First-principles data

Crystal	Symmetry	Theory	Minimum zinc–aluminum bond distance d$_{min}$ [angstrom]	Minimum calcium–aluminum bond distance d$_{min}$ [angstrom]	Minimum strontium–zinc bond distance d$_{min}$ [angstrom]
orthorhombic AlCaSrZn	Amm2, #38	DFT-r2SCAN	2.51	3.17	3.22